Simulation summary

Calculations on the reaction [C4H9S]* + CoCp(CO)2 → [C4H9S]Co(C5H5)(CO)* + CO (CoCp(CO)2 = dicarbonyl(cyclopentadienyl)cobalt) at a full inhibitor layer of butanethiol (bound by BuSH → C4H9S* + ½ H2; 6.1 per nm²), less one molecule per cell, on bare Cu(111) (1.48 nm² cell, gas at 10 Pa) with transition-state theory on r2SCAN+rVV10 (remark: not checked against measurements; the top may be a constrained point on the way into the layer; with estimated vibrations) yield a Arrhenius activation energy of the reaction from the adsorbed state (250 °C) of 1.93 eV, a log10 of the prefactor of the reaction from the adsorbed state in s⁻¹ (250 °C) of 12.6, a log10 of the rate constant of the reaction from the adsorbed state in s⁻¹ (250 °C) of -6.1, a log10 of the reverse rate constant in s⁻¹ (250 °C) of 7.6 and a log10 of the reaction probability per collision (250 °C) of -19.5.

With transition-state theory on HSE06-D3(BJ)//r2SCAN+rVV10, we obtain for the reaction Ru(tmm)(CO)3 → Ru(tmm)(CO)2* + CO (Ru(tmm)(CO)3 = tricarbonyl(trimethylenemethane)ruthenium) on (101) surface of α-cristobalite SiO2 at a coverage of 4.9 OCH3 nm⁻² (1.63 nm² slab cell, gas phase at 10 Pa) (remark: r2SCAN+rVV10 missed its lab check on sticking probabilities) a Arrhenius activation energy of the reaction from the adsorbed state (250 °C) of 1.86 eV, a log10 of the rate constant of the reaction from the adsorbed state in s⁻¹ (250 °C) of -5.1, a log10 of the reverse rate constant in s⁻¹ (250 °C) of 8.5 and a log10 of the reaction probability per collision (250 °C) of -18.1.

Calculations on the reaction [C8H17O3P]H* + Ru(EtCp)2 → [C8H17O3P]Ru(EtCp)* + EtCpH (Ru(EtCp)2 = bis(ethylcyclopentadienyl)ruthenium) at a full inhibitor layer of octylphosphonic acid (bound by OctPO3H2 + NH2* → PC8H18O3* + NH3; 4.3 per nm²), less one molecule per cell, on a-Si3N4 slab terminated by NH2 (4.3 nm⁻²) and NH (4.3 nm⁻²) (1.16 nm² slab cell, gas phase at 10 Pa) with transition-state theory on HSE06-D3(BJ)//r2SCAN+rVV10 (remark: not checked against measurements; from a constrained structure, not a true saddle; its edge-sharing tetrahedra may be unusually reactive; one patch of a glass that a learned potential made; the reference layer relaxed to a lower form; the slab has a lower form; with estimated vibrations) yield a Arrhenius activation energy of the reaction from the adsorbed state (250 °C) of 1.92 eV, a log10 of the rate constant of the reaction from the adsorbed state in s⁻¹ (250 °C) of -5.5, a log10 of the reverse rate constant in s⁻¹ (250 °C) of 12.3 and a log10 of the forward rate per site in s⁻¹, ignoring the reverse reaction (250 °C) of -14.8.

Calculations on the reaction Hf(MeCp)2Me2 → C14H19Hf* + H* (by C-H scission, on the surface's metal atoms; Hf(MeCp)2Me2 = dimethylbis(methylcyclopentadienyl)hafnium) on pristine (100) surface of TiN (1.78 nm² slab cell, gas phase at 10 Pa) with transition-state theory on rev-vdW-DF2//r2SCAN+rVV10 (remark: this method missed its lab check on sticking probabilities) yield a Arrhenius activation energy of the reaction from the adsorbed state (250 °C) of 1.36 eV, a log10 of the rate constant of the reaction from the adsorbed state in s⁻¹ (250 °C) of -0.8 and a log10 of the reaction probability per collision (250 °C) of -10.4.